{"formula": "α-cristobalite SiO2(101) with 4.9 single silanols per nm²", "case": "etch step (*O)3Si(OH) + HF(g) + NH3(g) → (*O)2SiF(OH) + *OH + NH3(g) (HF breaking the Si-O back bond, with NH3 as the proton's relay), 1.63 nm² cell", "xc": "rev-vdW-DF2//r2SCAN+rVV10", "remark": "not checked against measurements; a better way to the gas may need less; the product is barely a minimum", "energy change on desorption of the gaseous product [eV]": 0.61}
{"formula": "β-Si3N4(0001) with 6.0 NH2 and 6.0 NH per nm²", "case": "reaction N-H* + N-Si(NH2)3* → (N)2Si(NH2)2* + NH3 (condensation; following N-H* + SiCl4 → N-SiCl3* + HCl and then N-SiCl3* + NH3 → N-SiCl2(NH2)* + HCl and then N-SiCl2(NH2)* + NH3 → N-SiCl(NH2)2* + HCl and then N-SiCl(NH2)2* + NH3 → N-Si(NH2)3* + HCl; the grafted Si is bonded to one NH of the surface), 1.50 nm² cell", "xc": "HSE06-D3(BJ)//r2SCAN+rVV10 with a ωB97M-V cluster correction", "remark": "not checked against measurements; includes a rearrangement after desorption; the by-product is still bonded", "energy required to desorb the gaseous product [eV]": -1.22}